- monoclinic Nb3Sb(PO4)6 [Pc]: r2SCAN mean Bader basin volume (Nb) 8.9 Å³, mean Bader basin volume (Sb) 15.9 Å³, mean Bader basin volume (P) 2.8 Å³, mean Bader basin volume (O) 16.8 Å³